Simulation summary

PbZnBiCl (space group No. 187), -2% (0001) biaxial strain by rev-vdW-DF2 → density of states within about 0.2 eV of the Fermi level 0.292 states/eV per atom, mean in-plane stress, positive in tension -2.032 GPa
MgSnAs2 (space group R3m), -1.5% uniaxial strain along [11-20] by DFT-PBEsol (remark: doubtful: the k-mesh, or the interpolation on it, may be too coarse) → density of states within about 0.2 eV of the Fermi level 0.077 states/eV per atom
ZrTiMoN₃ (space group No. 156) by LAK → density of states within about 0.2 eV of the Fermi level 0.463 states/eV per atom
YZnIn (space group Imma) by revPBE → density of states within about 0.2 eV of the Fermi level 0.823 states/eV per atom
Ti₂SiN (space group No. 166), +2.25% equibiaxial strain in (11-20), other strain components zero by DFT-PBE → density of states within about 0.2 eV of the Fermi level 0.699 states/eV per atom, mean Fermi velocity 3.827 10⁵ m/s, energy relative to the unstrained cell 14.90 meV/atom, mean in-plane stress, positive in tension 8.035 GPa
CdLiBi (space group P4/nmm) by RPBE+D3 → density of states within about 0.2 eV of the Fermi level 0.378 states/eV per atom
C1b MnPtSb by DFT-r2SCAN → density of states within about 0.2 eV of the Fermi level 0.300 states/eV per atom, mean Fermi velocity 8.151 10⁵ m/s, spin polarisation near the Fermi level 41.98 %, shear modulus (Hill average) 36.40 GPa, Young's modulus (Hill average) 99.08 GPa, elastic constant C11 154.0 GPa
CuGeO₂ (space group No. 129), keeping the SnGeO₂ lattice by rev-vdW-DF2 → density of states within about 0.2 eV of the Fermi level 0.253 states/eV per atom
PdPt2NiSi4 (space group Pm), at 8 GPa by PBEsol+SOC → density of states within about 0.2 eV of the Fermi level 0.271 states/eV per atom
ZrPtP₂Cl₂ (space group No. 10) by RPBE → density of states within about 0.2 eV of the Fermi level 0.269 states/eV per atom
Fe₂PtNi (space group No. 65) by DFT (LDA) → density of states within about 0.2 eV of the Fermi level 0.667 states/eV per atom, mean Fermi velocity 4.063 10⁵ m/s, spin polarisation near the Fermi level -47.29 %, largest spin moment on one atom 2.705 μB
MoVS₄ (space group No. 187) by DFT-PBEsol → density of states within about 0.2 eV of the Fermi level 0.428 states/eV per atom, spin polarisation near the Fermi level -22.91 %, largest spin moment on one atom 0.409 μB